Computed values

Crystal, Space group, System, Theory, Result
CdZn4Se3Te2, Imm2, "(010) surface, 8.4 Å film", mBEEF, electron affinity 3.80 eV
Fe₈Ga, #139, "(110) facet, film thickness 11.9 Å", r2SCAN meta-GGA, density of states within about 0.2 eV of the Fermi level 0.659 states/eV per atom; spin polarisation near the Fermi level -51.59 %; largest spin moment on one atom 3.000 μB